DFT results

Within hybrid DFT (HSE06), an O vacancy near the interface of a HfO2 and SiO2 bilayer on Si(110), HfO2 outermost (2.5 Å into the amorphous SiO2 from interface 1, the upper (110) face of Si against SiO2, at a site bonded to 2 Si) (remark: one site in one model) is found to have a net magnetic moment (spin only) in charge state +2 of 0.00 μB and a minimum Si–Si distance across the vacancy (q = +2) of 4.06 Å. An O atom (bonded to 3 In at 2.08 to 2.15 Å) in a-In–Ga–Zn–O with cation ratio In:Ga:Zn = 4:2:3 (defect-free, quenched sample 1) was studied in r2SCAN with semicore states (remark: such values missed their lab check; a learned potential made the glass), where its oxygen-17 quadrupolar coupling C_Q equals 6.18 MHz. LaIr3 (R-3m) (r2SCAN structure) was studied in r2SCAN+SOC + Boltzmann transport with a constant mean free path (remark: not checked against measurements), where its transverse ordinary magnetoresistance Δρ/ρ0 (three-axis mean, B × mean free path = 100 T·nm) equals 2.3 %, its transverse ordinary magnetoresistance Δρ/ρ0 (three-axis mean, B × mean free path = 1000 T·nm) equals 66 %, its orbital LMR at B × MFP = 100 T nm (mean of three axes) equals 0.94 % and its orbital LMR at B × MFP = 1000 T nm (mean of three axes) equals 20 %. Within rev-vdW-DF2, Rh5B4 (P63/mmc) (remark: has imaginary modes) is found to have a highest phonon wavenumber, LO-TO splitting not included of 641 1/cm, a ZPE of 0.056 eV per atom and a lattice vibrational entropy at T = 298 K per mol of formula units of 212.5 J/(mol K). diffusion of the Ni self-interstitial along the coincidence interface of NiAl(110) with Ru(0001) (matched at 8:15 surface cells, rotated by 30°, Ru strained by -0.2% and -2.2%) was studied in DFT-PBEsol (remark: the same calculation in r2SCAN missed its lab check; an idealized interface), where its segregation energy referenced to the identical defect in bulk NiAl (negative values favor segregation) equals -1.98 eV. An ordered monolayer of the phosphonic acid C4H11O3P (R-PO(OH)2 → RPO3* + H2, R = butyl) on bare Co(0001) (3.17 molecules per nm², 1 per cell) was studied in BEEF-vdW on rev-vdW-DF2 geometries (remark: not checked against measurements; uncertain by about 0.2 μB), where its adsorption-induced change in the spin magnetic moment of the ferromagnetic slab equals 0.4 μB per molecule. A Zn atom (bonded to 4 O; 3.28 Å from the defect) at an O vacancy holding one H (charge +1; as H on metal; the missing O was bonded to 2 Ga and 1 Zn; nearest metals Ga at 1.7 Å, Zn at 1.9 Å, Ga at 2.1 Å, Ga at 2.9 Å and In at 3.5 Å) in a-In–Ga–Zn–O with cation ratio In:Ga:Zn = 1:3:2 was studied in DFT (r2SCAN) (remark: not checked against measurements; a learned potential made the glass; without the cell's charged background, about 0.2 eV higher per unit of positive charge; with the core hole its sign may differ), where its ΔEB(Zn 1s, initial state) with respect to the pristine-film Zn average equals 0.20 eV and its defect-induced initial-state shift in the Zn 1s binding energy of the same atom equals -0.14 eV. The reaction F* + BuSH → SBu* + HF (BuSH = butanethiol) on amorphous SiO2 with 4.1 F per nm² (1.45 nm² cell) was studied in r2SCAN+rVV10 (remark: not checked against measurements; one patch of a glass that a learned potential made; the slab has a lower form), where its reaction energy with the products still adsorbed, referenced to the separated reactants equals 0.32 eV, its reaction energy from the separated reactants to the separated products equals 0.64 eV and its gaseous product desorption energy equals 0.32 eV. Within DFT (r2SCAN), an O atom (bonded to 1 Ga and 2 Zn; 3.80 Å from the defect) at an O vacancy holding two H (charge +2; as one H on metal and a hydroxyl; the missing O was bonded to 2 In and 1 Ga; nearest metals Ga at 1.7 Å, In at 2.0 Å, In at 2.4 Å, Ga at 3.3 Å and Zn at 3.8 Å) in amorphous InGaZnO4 of low density (4.75 g/cm³) (remark: not checked against measurements; a learned potential made the glass; without the cell's charged background, about 0.2 eV higher per unit of positive charge; with the core hole its sign may differ) is found to have a ΔEB(O 1s, initial state) with respect to the pristine-film O average of -0.22 eV and a defect-induced initial-state shift in the O 1s binding energy of the same atom of 0.34 eV. Within hybrid DFT (HSE06), polar orthorhombic (Pca2_1) Hf0.5Zr0.5O2, Al on 6.25% of cation sites, Ge on 3.12% of cation sites, compensating O vacancies on 1.56% of O sites (stress-free, one quasi-random Zr15Hf14Al2GeO63 cell, single domain, axis 1 the long one and 3 along the polarization as counted from fluorite) (remark: not checked against measurements; the polar phase is strongly distorted) is found to have a stiffness matrix element C44 of 74 GPa, a stiffness matrix element C55 of 36 GPa and a stiffness matrix element C66 of 87 GPa. Within HSE06 (partly with r2SCAN force constants) + T-matrix, copper on a lattice site (Cu_C) in C (Fd-3m) (neutral, 3 unpaired electrons) (remark: not checked against measurements; leaves out scattering by the defect's spin or reorientation; from a small supercell, whose images affect the defect strongly) is found to have a phonon-scattering resonance frequency f_res of 7.1 THz. interstitial H in amorphous In-Sn-Zn oxide (In:Sn:Zn = 3:1:2) (charge 0, with H bonded to Zn at 1.64 Å, Sn at 1.85 Å, and 2.17 Å from the nearest O) was studied in DFT (r2SCAN) (remark: a learned potential made the glass), where its Bader atomic charge of H equals -0.27 e. Within r2SCAN+rVV10, w-Al0.67Sc0.33N with Mg at 12.5% of the metal sites and charge-balancing vacancies at 4.17% of the N sites (stress-free, one quasi-random Al26Sc16Mg6N46 cell) is found to have an average Born effective charge of Al perpendicular to the c axis of 2.60 e, an average cc component of the Born effective charge tensor of Al of 2.72 e, an average Born effective charge of Sc perpendicular to the c axis of 2.93 e, an average cc component of the Born effective charge tensor of Sc of 3.28 e, an average Born effective charge of Mg perpendicular to the c axis of 1.87 e and an average cc component of the Born effective charge tensor of Mg of 2.02 e. Within LC-ωPBE-D3(BJ)/SMD//B3LYP-D4 with no outer waters, the aqueous conversion of [YF(OH)(H2O)6]⁺ (dodecahedral, singlet) to [YF(OH)(H2O)4]⁺ (octahedral, singlet) (balanced by liquid water) (remark: not checked against measurements) is found to have a standard ΔG at 25 °C of -12.1 kJ/mol. gas-phase negative ion formation via e⁻ + VF3 → VF2 + F⁻ was studied in B2GP-PLYP-D3(BJ)//ωB97X-D3(BJ) (remark: not checked against measurements), where its thermodynamic threshold energy at 0 K equals 1.72 eV. Within HISS, a Si dangling bond (backed by two N and one O) with B in place of the Si near the interface of Si4O5N2 on Si(001) (1.9 Å into the amorphous Si4O5N2 from interface 1) (remark: one site in one model; not checked against measurements) is found to have a passivation reaction energy (negative if exothermic) exchanging atoms with α-rhombohedral B and Si (Fermi level at mid-gap of Si) of 0.00 eV. iPrOH adsorbed on a free monolayer of h-BN (coverage 0.74 per nm², intact) was studied in HSE06-D3//r2SCAN+rVV10 (remark: not checked against measurements), where its E_ads (negative for stable adsorption) equals -0.30 eV. rutile TiO2–HfO2 with (101) superlattice ordering (1 and 1 cation planes in turn, stress-free, space group Pc) was studied in r2SCAN+rVV10 (remark: not checked against measurements), where its O contribution to the valence band maximum equals 0.99, its titanium character of the conduction-band-edge states equals 0.87, its oxygen character of the conduction-band-edge states equals 0.07 and its hafnium character of the conduction-band-edge states equals 0.06. an unsupported (100) thin film of fluorite-structured CeO2 (Fm-3m) with 3 cation layers (bare) was studied in one-shot HSE06 on r2SCAN+rVV10 orbitals and geometries (remark: not checked against measurements; one-shot gaps come out too wide in this compound; the k-mesh can miss a band edge), where its depth of the conduction band minimum below the vacuum level, averaged over both faces equals 3.38 eV and its calculated bandgap (counting any surface states) equals 4.28 eV. Within r2SCAN+rVV10, polar orthorhombic (Pca21) ZrO2 with Ca on 3.12% of the cation sites and compensating vacancies on 1.56% of the O sites ((111) film at +3% biaxial strain, one quasi-random Zr31CaO63 cell) (remark: not checked against measurements) is found to have a lattice parameter a of 5.333 Å, a unit-cell edge b of 5.130 Å and a c-axis lattice parameter of 5.144 Å. Within DFT-PBEsol, NbReSi (P-62m) (r2SCAN structure) is found to have a Sharvin conductance per unit area through the (0001) plane of 0.568 ×10¹⁵ S/m², a Sharvin conductance per unit area through the (10-10) plane of 0.324 ×10¹⁵ S/m², a Sharvin conductance per unit area through the (11-20) plane of 0.323 ×10¹⁵ S/m² and a Sharvin conductance per unit area through the (10-11) plane of 0.522 ×10¹⁵ S/m². rutile-phase TiO2 doped substitutionally with 1 B in place of Ti and interstitially with 1 H per 8 formula units (lowest arrangement found, stress-free, space group P1, the ideal rutile cell's axes a ≤ b) was studied in PBEsol on r2SCAN+rVV10 geometries (remark: not checked against measurements), where its average Born effective charge of B along the a axis equals 3.36 e, its average Born effective charge of B along the b axis equals 1.47 e, its avg. B Born effective charge (BEC, cc component) equals 3.63 e, its average Born effective charge of Ti along the a axis equals 5.67 e, its average Born effective charge of Ti along the b axis equals 5.72 e and its avg. Ti Born effective charge (BEC, cc component) equals 6.92 e. H interstitial in amorphous In-Zn-O (In:Zn = 1:1) (162-atom sample no. 7) was studied in DFT (r2SCAN) (remark: a learned potential made the glass; not checked against measurements), where its mean energy over all O sites relative to the most stable form found, charge +1 equals 0.74 eV and its root-mean-square deviation of the site energy from its mean over all O sites, q = +1 equals 0.31 eV. polar orthorhombic (Pca21) Hf0.5Zr0.5O2 with Ni on 9.38% of the cation sites and compensating vacancies on 4.69% of the O sites (stress-free, one quasi-random Zr15Hf14Ni3O61 cell) was studied in DFT-PBEsol (remark: not checked against measurements; the gap is narrow, which makes responses unsure), where its Hill bulk modulus, BH equals 187 GPa and its shear modulus (Voigt–Reuss–Hill average) equals 80 GPa. The perfect 60° dislocation in BP (F-43m) (Burgers vector 1/2⟨110⟩, line along ⟨110⟩, glide plane (111), core structure: glide set, with a 5/7 ring and a single period, dipole array with cores 16 Å apart) was studied in DFT (r2SCAN) (remark: the same calculation in HSE06 missed its lab check; the cell has little or no gap, so it may not be converged; bands overlap or are partly filled), where its highest occupied electronic state of the two cores, referenced to the bulk valence band edge (bulk Eg = 1.42 eV) equals 0.66 eV and its E_LUMO − E_VBM(bulk), lowest over both cores (bulk Eg = 1.42 eV) equals 0.72 eV. Within DFT (r2SCAN), Zr on Al's site at the antiphase boundary on (112) in NiAl (Pm-3m) (with a shift of 1/2[11-1]) (remark: not checked against measurements) is found to have a segregation energy at the site closest to the fault plane (negative = bound) of -0.432 eV. the Σ7 (111) twist grain boundary in rock-salt TiN was studied in DFT (r2SCAN), where its minimum N-N distance equals 2.68 Å, its shortest nitrogen-titanium distance equals 1.88 Å and its minimum Ti-Ti distance equals 2.71 Å. gaseous GaH3(py) (name: trihydrido(pyridine)gallium) was studied in binary-encounter-Bethe (BEB) theory on Hartree-Fock orbitals with an ωB97M-V threshold (remark: not checked against measurements), where its total electron impact ionisation cross-section at 10 eV equals 0.0852 Å², its total electron impact ionisation cross-section at 12 eV equals 0.929 Å², its total electron impact ionisation cross-section at 15 eV equals 2.67 Å², its total electron impact ionisation cross-section at 20 eV equals 5.78 Å², its total electron impact ionisation cross-section at 30 eV equals 10.5 Å² and its total electron impact ionisation cross-section at 50 eV equals 14.6 Å². Within DFT (r2SCAN), Al on Si's site next to interstitial C in 4H-SiC (P63mc) (4H polytype, charge -1, Cs symmetry, local vibrational mode: the highest of 2, mainly a stretch of C-C) is found to have a ν_harm of 1573 1/cm, a harmonic wavenumber ν̃ with the defect's carbon-12 atom replaced by carbon-13 of 1543 1/cm and a harmonic wavenumber for ¹²C → ¹³C substitution at a site 1.35 Å from the C atom of the defect of 1543 1/cm. HfBr4/a-HfO2 with 6.7 surface OH groups per nm² (coverage 0.84 per nm², intact) was studied in r2SCAN+rVV10 (remark: one small patch, and a learned potential made the glass), where its adsorption-induced deformation energy of the surface equals 1.54 eV, its E_def(adsorbate) equals 1.54 eV, its E_int between the deformed adsorbate and surface equals -5.95 eV, its Ec^nl contribution to E_ads equals -0.59 eV, its ΔE_ZPE on adsorption equals 0.02 eV and its highest harmonic ν̃ of the adsorbate equals 236 1/cm. Within PBEsol on rescaled r2SCAN geometries, a free-standing 1.78 nm thick (11-20) film of MoP (P-6m2) (11 atomic layers) (remark: this method missed its lab check on elements' work functions) is found to have an electron work function of 4.63 eV. Within PBEsol ΔSCF on r2SCAN+rVV10 geometries, an O atom (bonded to C) of gaseous isocyanic acid (HNCO) (isolated molecule) is found to have an O 1s CEBE (vs. vacuum, calibrated to one measured line) of 540.33 eV and an EB(O 1s) − EB(O 1s of O bonded to 2 H in gas-phase H2O) of 0.43 eV.